GGA-PBEsol run on BiZnCu [F-43m] finished: electronic density of states near the Fermi level (within about 0.2 eV) = 0.330 states/eV per atom, mean Fermi speed = 10.46 10⁵ m/s
HSE run on Al3VZr2 [R-3m], Ge at the Al position, 1 in every 12 substituted finished: electronic density of states near the Fermi level (within about 0.4 eV) = 0.590 states/eV per atom